gas-phase dissociative electron attachment e⁻ + TeCl(NHtBu) → Te(NHtBu) + Cl⁻ by CCSD(T)//ωB97X-D3(BJ) (remark: not checked against measurements) → 0 K thermochemical threshold energy -0.77 eV